DFT results

compound & case & theory & remark & log10 of the uptake rate ratio of Pt(111) to SiO$_{2}$ at 250 °C & log10 of the uptake rate ratio of Pt(111) to SiO$_{2}$ at 400 °C \\
\hline
clean Pt(111) vs. amorphous SiO$_{2}$ with 4.1 OH/nm² & initial uptake of MoCl5 with no inhibitor, precursor at 10 Pa & transition-state theory on optB88-vdW//r2SCAN+rVV10 (no better than guessing on published processes) & r2SCAN+rVV10 missed its lab check on sticking probabilities; first steps on ideal surfaces, not a film's selectivity; one patch of a glass that a learned potential made; the slab has a lower form; this approach missed its lab check on selectivity; uptake on Pt(111) may be too high; uptake on SiO2 may be too low & 0.0 & 0.2 \\